{"formula": "Co3MoN4", "sg": "Pmn21", "xc": "r2SCAN", "mean atomic volume [A^3/atom]": 9.9}
{"formula": "AlCuAu2", "sg": "No. 123", "xc": "PBEsol", "bulk elastic modulus [GPa]": 158}